First-principles data

Crystal & Symmetry & Method & Result \\
\hline
Ca$_2$Ru$_3$CuGe$_4$ & P$\bar{4}$m2, No. 115 & r2SCAN & calculated density 6.85 g/cm³; energy above the lowest-energy combination of other phases 40 meV/atom; energy of cohesion 4.73 eV/atom; electronic DOS g(E$_F$) 0.59 per eV per atom \\
Ni$_3$CuH$_2$ & Cmmm, No. 65 & r2SCAN & calculated density 8.51 g/cm³; energy above the lowest-energy combination of other phases 29 meV/atom; energy of cohesion 3.73 eV/atom; electronic DOS g(E$_F$) 0.50 per eV per atom \\
BaB$_4$O$_7$ & R32, No. 155 & r2SCAN & net magnetization 0.00 μB per atom \\
Lu2CI2 & P-3m1 & HSE06 & calculated minimum direct energy gap 1.79 eV \\
Hf$_4$Os$_3$Ir & Im$\bar{3}$m, No. 229 & r2SCAN & atomic volume 17.1 Å³ per atom \\
Sc$_3$Te & Pm$\bar{3}$n, No. 223 & PBE & formation energy from the elements -0.42 eV/atom \\
LiFe$_2$Cl$_5$ & I4$_1$/amd, No. 141 & r2SCAN+U & atomic volume 24.6 Å³ per atom \\
TaW$_6$Ge & I4/mcm, No. 140 & r2SCAN & rigidity modulus 122 GPa; Young's modulus 318 GPa \\